DFT results

[WC] monoclinic Cd4S2TeSe (No. 6): enthalpy of mixing ΔH_mix from the Pmn21 end members Cd2SSe and Cd2STe = 3.946 meV per atom